Calculated properties

SrYAgSe2S in Cmcm, #63, hole transport; r²SCAN + SOC; highest power factor over relaxation time (300 K): 5.7 ×10¹⁰ W/(m K² s); highest power factor over relaxation time (600 K): 20 ×10¹⁰ W/(m K² s); highest power factor over relaxation time (900 K): 35 ×10¹⁰ W/(m K² s)
GaAl3N4 in Cm, #8, CB electrons; r²SCAN + SOC; highest power factor over relaxation time (300 K): 2.2 ×10¹⁰ W/(m K² s); highest power factor over relaxation time (600 K): 6.0 ×10¹⁰ W/(m K² s); highest power factor over relaxation time (900 K): 11 ×10¹⁰ W/(m K² s)